- Pb5Sn3 [#215]: DFT-LDA frequency of the lowest Γ-point optical mode (negative values denote imaginary frequencies) 18.82 cm^-1
- Cd3Se4Sn2Te [#160]: GGA-PBEsol mean atomic volume 24.8 Å³/atom
- HfZrSnS6 [P312]: r²SCAN+D3(BJ) formation energy from the elements -1.40 eV/atom
- Ta2MoSe4Te2 [P3m1], -3.6% uniaxial strain along [11-20]: HISS calculated band-gap energy 0.00 eV